DFT results

β-gallium(III) oxide in C2/m, No. 12, pair made of a Fe-on-Ga substitution and a Zn-on-Ga substitution, charge-state-specific ground-state geometry
functional: hybrid DFT (HSE06)
remark: the supercell may bias an open shell's anisotropy; not checked against measurements
change in formation energy per unit tensile biaxial strain in the (001) plane for charge state -1 with the Fermi level at the valence band maximum: -77 meV/%
strain derivative of the defect formation energy under uniaxial tension along [100], charge state -1, Fermi level at the VBM: -20 meV/%

α-quartz silicon dioxide in P3$_{2}$21, No. 154, pair made of a Zr-on-Si substitution and a Cu interstitial, charge-state-specific ground-state geometry
functional: hybrid DFT (HSE06)
remark: the supercell may bias an open shell's anisotropy; not checked against measurements
change in formation energy per unit tensile biaxial strain in the (001) plane for charge state +2 with the Fermi level at the valence band maximum: -87 meV/%
strain derivative of the defect formation energy for uniaxial stress along [100] (tensile strain positive), charge state +2, E$_{F}$ at the VBM, minimum over defect orientations: -114 meV/%
max ∂E$_{form}$/∂ε for [100] uniaxial stress, tension positive, maximum taken over orientations, charge state q = +2, ε$_{F}$ = VBM: 23 meV/%